Calculated properties

H⁻ production by DEA to gas-phase SiH(NH2) with Si(NH2) as the neutral fragment
functional: PBE0-D3(BJ)//ωB97X-D3(BJ)
remark: not checked against measurements
thermochemical threshold energy at 0 K: 2.45 eV

gas-phase negative ion formation via e⁻ + NbFCl3 → NbFCl2⁻ + Cl
functional: B2GP-PLYP-D3(BJ)//ωB97X-D3(BJ)
remark: not checked against measurements
thermochemical threshold energy at 0 K: 2.43 eV

electron-impact fragmentation of Te(NH2)2 gas into the positive ion Te(NH2)⁺ and the negative ion NH2⁻
functional: PBE0-D3(BJ)//ωB97X-D3(BJ)
remark: not checked against measurements; a ground state's spin is unsure
thermochemical threshold energy at 0 K: 9.82 eV

gas-phase EI fragmentation pathway InCl(NH2) + e⁻ → In(NH2) + Cl⁺ + 2e⁻
functional: r²SCAN-D4//ωB97X-D3(BJ)
remark: not checked against measurements
thermochemical threshold energy at 0 K: 15.50 eV

electron-impact cracking of OsO2 gas to OsO⁺ + O + 2e⁻
functional: PBE0-D3(BJ)//ωB97X-D3(BJ)
remark: not checked against measurements; a ground state's spin is unsure
thermochemical threshold energy at 0 K: 15.11 eV

electron-impact fragmentation of GeH(OH)3 gas into the positive ion GeH(OH)2⁺ and the negative ion OH⁻
functional: CCSD(T)//ωB97X-D3(BJ)
remark: not checked against measurements
thermochemical threshold energy at 0 K: 10.25 eV

gas-phase dissociative ionization e⁻ + ZnMe2(thf) → ZnMe(thf) + CH3⁺ + 2 e⁻, thf: tetrahydrofuran
functional: r²SCAN-D4//ωB97X-D3(BJ)
remark: not checked against measurements
thermochemical threshold energy at 0 K: 13.12 eV

gas-phase EI fragmentation pathway SiF3(OSiH3) + e⁻ → SiF2(OSiH3) + F⁺ + 2e⁻
functional: CCSD(T)//ωB97X-D3(BJ)
remark: not checked against measurements
thermochemical threshold energy at 0 K: 24.44 eV

gas-phase dissociative ionization e⁻ + Hdmamp → dmamp + H⁺ + 2 e⁻, parent molecule: 1-dimethylamino-2-methyl-2-propanol, dmamp: 1-dimethylamino-2-methyl-2-propoxyl radical
functional: r²SCAN-D4//ωB97X-D3(BJ)
thermochemical threshold energy at 0 K: 17.66 eV

the gas-phase ion-pair formation e⁻ + IrCp(thf) → Ir(thf)⁺ (rearranged) + Cp⁻ + e⁻, thf: tetrahydrofuran
functional: ωB97M-V//ωB97X-D3(BJ)
remark: not checked against measurements; a ground state's spin is unsure
thermochemical threshold energy at 0 K: 7.08 eV

the gas-phase dissociative ionization e⁻ + GaMe2(iBu) → GaMe(iBu)⁺ + CH3 + 2 e⁻
functional: B2GP-PLYP-D3(BJ)//ωB97X-D3(BJ)
remark: not checked against measurements
thermochemical threshold energy at 0 K: 8.77 eV

the gas-phase dissociative electron attachment e⁻ + AsH2(OiPr) → AsH(OiPr) + H⁻
functional: ωB97M-V//ωB97X-D3(BJ)
remark: not checked against measurements
thermochemical threshold energy at 0 K: 2.14 eV

gas-phase dissociative electron attachment e⁻ + WF5(OEt) → WF5⁻ + OEt
functional: PBE0-D3(BJ)//ωB97X-D3(BJ)
remark: not checked against measurements; a structure keeps a stray imaginary mode
thermochemical threshold energy at 0 K: 1.55 eV

electron-attachment-induced SH loss from gas-phase Ta(SH)5 giving Ta(SH)4⁻
functional: ωB97M-V//ωB97X-D3(BJ)
remark: not checked against measurements; a ground state's spin is unsure; spin-contaminated
thermochemical threshold energy at 0 K: 0.93 eV

electron-attachment-induced H2O loss from gas-phase SnH2(OH2) giving SnH2⁻
functional: PBE0-D3(BJ)//ωB97X-D3(BJ)
remark: not checked against measurements
thermochemical threshold energy at 0 K: -0.74 eV

gas-phase dissociative ionization e⁻ + SnCp(OH) → SnCp + OH⁺ + 2 e⁻
functional: r²SCAN-D4//ωB97X-D3(BJ)
remark: not checked against measurements
thermochemical threshold energy at 0 K: 16.97 eV

gas-phase negative ion formation via e⁻ + TiHCl3 → TiCl3⁻ + H
functional: B2GP-PLYP-D3(BJ)//ωB97X-D3(BJ)
remark: not checked against measurements
thermochemical threshold energy at 0 K: 0.16 eV

gas-phase ion-pair formation e⁻ + GeCl2(NCMe) → GeCl(NCMe)⁺ + Cl⁻ + e⁻, NCMe: acetonitrile
functional: ωB97M-V//ωB97X-D3(BJ)
remark: not checked against measurements
thermochemical threshold energy at 0 K: 6.44 eV

gas-phase dissociative ionization e⁻ + TaCl2(OEt) → TaCl(OEt) + Cl⁺ + 2 e⁻
functional: ωB97M-V//ωB97X-D3(BJ)
remark: not checked against measurements; spin-contaminated; a ground state's spin is unsure
thermochemical threshold energy at 0 K: 17.70 eV

gas-phase EI fragmentation pathway TaOCl3 + e⁻ → TaOCl2 + Cl⁺ + 2e⁻
functional: B2GP-PLYP-D3(BJ)//ωB97X-D3(BJ)
remark: not checked against measurements
thermochemical threshold energy at 0 K: 17.81 eV

electron-attachment-induced NC4H8 loss from gas-phase SiH3(NC4H8) giving SiH3⁻, ligand: pyrrolidino
functional: PBE0-D3(BJ)//ωB97X-D3(BJ)
remark: not checked against measurements
thermochemical threshold energy at 0 K: 2.24 eV

the gas-phase dissociative ionization e⁻ + SiCl3(NSi2H6) → SiCl3⁺ + NSi2H6 + 2 e⁻
functional: ωB97M-V//ωB97X-D3(BJ)
remark: not checked against measurements
thermochemical threshold energy at 0 K: 12.76 eV

gas-phase negative ion formation via e⁻ + SbO2Br → SbO2⁻ + Br
functional: r²SCAN-D4//ωB97X-D3(BJ)
remark: not checked against measurements
thermochemical threshold energy at 0 K: -1.28 eV

the gas-phase dissociative ionization e⁻ + InH(OtBu) → In(OtBu)⁺ + H + 2 e⁻
functional: r²SCAN-D4//ωB97X-D3(BJ)
remark: not checked against measurements
thermochemical threshold energy at 0 K: 9.09 eV

gas-phase dissociative electron attachment e⁻ + PH2Me → PH2⁻ + CH3
functional: ωB97M-V//ωB97X-D3(BJ)
remark: not checked against measurements
thermochemical threshold energy at 0 K: 1.83 eV

gas-phase dissociative electron attachment e⁻ + MoO2(acac)2 → MoO(acac)2 + O⁻, acac: acetylacetonato
functional: B2GP-PLYP-D3(BJ)//ωB97X-D3(BJ)
remark: not checked against measurements
thermochemical threshold energy at 0 K: 4.36 eV

the gas-phase dissociative ionization e⁻ + ZnCl(NSi2H6) → Zn(NSi2H6)⁺ + Cl + 2 e⁻
functional: r²SCAN-D4//ωB97X-D3(BJ)
remark: not checked against measurements
thermochemical threshold energy at 0 K: 12.80 eV

gas-phase dissociative electron attachment e⁻ + SiCpH2 → SiCpH + H⁻
functional: B2GP-PLYP-D3(BJ)//ωB97X-D3(BJ)
remark: not checked against measurements
thermochemical threshold energy at 0 K: 1.63 eV

gas-phase dissociative ionization e⁻ + HfMeCl3 → HfCl3 + CH3⁺ + 2 e⁻
functional: PBE0-D3(BJ)//ωB97X-D3(BJ)
remark: not checked against measurements
thermochemical threshold energy at 0 K: 13.30 eV

gas-phase dissociative ionization e⁻ + Ta(allyl)Cl4 → TaCl4 + allyl⁺ + 2 e⁻
functional: r²SCAN-D4//ωB97X-D3(BJ)
remark: not checked against measurements
thermochemical threshold energy at 0 K: 10.04 eV

gas-phase ion-pair formation e⁻ + Pt(MeCp)Me → Pt(MeCp)⁺ + CH3⁻ + e⁻
functional: ωB97M-V//ωB97X-D3(BJ)
remark: not checked against measurements; a ground state's spin is unsure
thermochemical threshold energy at 0 K: 9.53 eV

the gas-phase dissociative ionization e⁻ + C2F5CH=CH2 → C2F5 + C2H3⁺ + 2 e⁻, parent molecule: 3,3,4,4,4-pentafluoro-1-butene
functional: PBE0-D3(BJ)//ωB97X-D3(BJ)
thermochemical threshold energy at 0 K: 13.05 eV